First-principles data

Q: What does r2SCAN+rVV10 on rescaled rev-vdW-DF2 geometries give for W_Ta in ε-TaN(101̄1) (N termination, site depth 3.3 Å) (remark: the same calculation in rev-vdW-DF2 missed its lab check on pure metals)?
A: The substitution energy (W taken from solid W, Ta returned to solid Ta) is 1.58 eV.

Task: estimate the RPBE on rescaled rev-vdW-DF2 geometries result for the S_Ni defect 0.1 Å beneath the Ni/Si-terminated (010) surface of NiSi (c > a > b cell setting, S does not stay on the site when relaxed) (remark: the same calculation in rev-vdW-DF2 missed its lab check on pure metals; metastable, as the impurity lies lower away from the site).
Answer: substitution energy (S taken from gaseous H2S minus H2, Ni returned to ferromagnetic solid Ni) -0.02 eV and segregation energy (from the like site 5.0 Å deep, negative if this site is favored) -3.64 eV

Task: estimate the r2SCAN+rVV10 on rescaled rev-vdW-DF2 geometries result for Al/Ru-terminated RuAl(110) with one Ru atom 2.1 Å below the surface replaced by Ir (remark: the same calculation in rev-vdW-DF2 missed its lab check on pure metals; the slab may have a lower magnetic state).
Answer: substitution energy (Ir taken from solid Ir, Ru returned to solid Ru) -0.87 eV and segregation energy (from the like site 4.2 Å deep, negative if this site is favored) 0.10 eV